CoNiO2 (P2/m), -3% biaxial strain in the (010) plane; PBE (remark: doubtful: the run may have ended in a false, metastable or unconverged electronic or spin state); theoretical band gap Eg 0.00 eV
CaMg2Bi2 (P-3m1), on the lattice of CaMg2Sb2; PBE0@PBE; theoretical band gap Eg 1.87 eV
La3AlO6 (R-3); SCAN (remark: doubtful); harmonic average of the effective mass of holes over crystal directions 2.422 m_0
beta-NaS (P6_3/mmc), +3% biaxial strain in the (0001) plane, other dimensions held; PBE+D3(BJ) (remark: doubtful); harmonic average of the effective mass of holes over crystal directions 0.983 m_0